Simulation summary

SnZnS2 (P4mm, No. 99) / rev-vdW-DF2 / formation enthalpy: -0.4 eV atom⁻¹
Ca2MgPdZn (Imm2) / DFT-LDA (remark: doubtful: it includes the strain energy of another functional's geometry) / formation enthalpy: -0.4 eV atom⁻¹
TiMoTe4 (P-6m2, No. 187) / rev-vdW-DF2 / formation enthalpy: -0.4 eV atom⁻¹
Pb5C3Ge2 (R3m, No. 160) / DFT (PBE) (remark: doubtful: it includes the strain energy of another functional's geometry) / formation enthalpy: 0.6 eV atom⁻¹
InBNAs (P3m1) / DFT-LDA / formation enthalpy: 0.3 eV atom⁻¹
Nb2Al3Co3 (P-4m2) / DFT (PBEsol) / formation enthalpy: -0.2 eV atom⁻¹
AuGa (Cmmm, No. 65) / DFT (PBEsol) (remark: doubtful: it relaxed to a cell whose proportions differ from the given one's by over 8%) / formation enthalpy: -0.1 eV atom⁻¹
GaSbTe3 (C2/m, No. 12) / PBE+D3(BJ) / formation enthalpy: -0.1 eV atom⁻¹
TiWCSi (R3m, No. 160) / PET-OMat-S (machine-learned potential) / formation enthalpy: -0.4 eV atom⁻¹
Cs4V2S5 (Cm, No. 8) / DFT (PBE) (remark: doubtful: it includes the strain energy of another functional's geometry) / formation enthalpy: -1.1 eV atom⁻¹
Sc2TlP3 (P-6m2, No. 187) / WC (remark: doubtful: it includes the strain energy of another functional's geometry) / formation enthalpy: -0.7 eV atom⁻¹
TlGaPAs (R3m, No. 160) / DFT (PBEsol) / formation enthalpy: -0.1 eV atom⁻¹
Cd3Hg3SSe5 (P3m1, No. 156) / PBE+D3 / formation enthalpy: -0.4 eV atom⁻¹
Be2ScN2Cl (P-6m2, No. 187) / DFT (PBE) / formation enthalpy: -1.1 eV atom⁻¹
In3GaSe4 (I-42m) / PW91 (remark: doubtful: it includes the strain energy of another functional's geometry) / formation enthalpy: -0.4 eV atom⁻¹
ZrTiSi2 (P21/m) / DFT (PBEsol) / formation enthalpy: -0.9 eV atom⁻¹